Compound & Space group & Method & Formation enthalpy [eV/atom] \\
\hline
C7H10BrNO4S & #2 & r2SCAN+rVV10 & -0.45 \\
Sc2SiO7C & #2 & r2SCAN & -2.97 \\
Fe4MnSi3 & #38 & r2SCAN & -0.27 \\
CrCu2F6 & #58 & r2SCAN+U & -2.21 \\
ordered BaMg0.5Zn0.5 & #123 & r2SCAN & -0.10 \\
Re4AgO8F13 & #5 & r2SCAN+rVV10 & -2.10 \\
Ni12CeB6 & #36 & r2SCAN & -0.40 \\
TiCeNa2S4 & #10 & r2SCAN & -1.77 \\